Simulation summary

intermetallic Y2AgZn4Ga3 [P-4m2] / DFT-r2SCAN / electrons per atom (filled shells, Y 4d) 2.3 / band centre from the Fermi level (filled shells, Y 4d) -2.14 eV / electrons per atom (filled shells, Ag 4d) 9.8 / band centre from the Fermi level (filled shells, Ag 4d) -5.20 eV / electrons per atom (filled shells, Zn 3d) 9.9 / band centre from the Fermi level (filled shells, Zn 3d) -7.60 eV
Cu2SiS3 [Cmc2_1] / r2SCAN + SOC / valence spin splitting 21 meV / conduction spin splitting 8 meV
Sn2MoO6 [P321] / r2SCAN+U / electron density of states mass 0.35 m_e / effective density of conduction states at 300 K 5.3e+18 per cm³ / distance to the next conduction band of its spin 0.08 eV / hole mass 11 m_e / hole density of states mass 13 m_e / effective density of valence states at 300 K 1.2e+21 per cm³
intermetallic ScZr2Rh9 [P4/mmm] / DFT-r2SCAN / resistivity times mean free path along worst axis 8.63 ×10⁻¹⁶ Ω m²